Computed values

When a C atom (in C4H9O; bonded to 2 H and 2 C; one of 2 alike) of reacted butanal (turned into C4H9O (with H from the slab, on Ru)) on Ru(0001) with 1 ML of H in fcc sites (adsorbed at an areal density of 0.99/nm²) is calculated with PBEsol ΔSCF on r2SCAN+rVV10 geometries (remark: not checked against measurements; other products may be lower; the hole is probably overscreened in this small cell), the core-level C 1s binding-energy shift (relative to C bonded to 2 H and 2 C in gaseous butanal, a mean over 2 such atoms, after adding the adsorbate-free surface's work function) is -1.37 eV.
We ran r2SCAN ΔSCF on r2SCAN+rVV10 geometries on a C atom (in a molecule with no bond to the surface; bonded to 3 H and O; C-O 1.41 Å) of intact adsorbed Hf(OMe)4 on α-cristobalite SiO2(101) slab terminated by 2.4 Me3SiO and 2.4 OH groups per nm² of surface (adsorbed at an areal density of 0.61/nm²) (remark: not checked against measurements; one of several forms of this termination) and found that its shift in carbon 1s binding energy from that of C bonded to 3 H and O in vapor-phase hafnium tetramethoxide is -1.38 eV, its initial-state part of the C 1s shift (relative to C bonded to 3 H and O in gaseous Hf(OMe)4) is -0.36 eV and its final-state (screening) part of the C 1s shift (relative to C bonded to 3 H and O in gaseous Hf(OMe)4) is -1.02 eV.